Simulation summary

Q: What does r²SCAN on r²SCAN+rVV10 geometries give for an unsupported 6-cation-layer (100) slab cleaved from ferroelectric o-Hf₀.₅Zr₀.₅O₂ (Pca21) (polar axis c, Hf and Zr in alternate planes, 1×2 cell, bare, doped with 2 Gd for Hf and 1 O vacancy per 51 Å² cell, dopants in the middle layers) (remark: not checked against measurements; the doped film is only metastable)?
A: The solution energy relative to bixbyite Gd₂O₃ and monoclinic HfO₂ is 0.651 eV per Gd.